| Crystal | Symmetry | Method | Remark | Formation energy [eV/atom] |
|---|---|---|---|---|
| monoclinic ordered CuBS0.5Te0.5Se | C2, no. 5 | r2SCAN+D3(BJ) | doubtful: it includes the strain energy of another functional's geometry | -0.16 |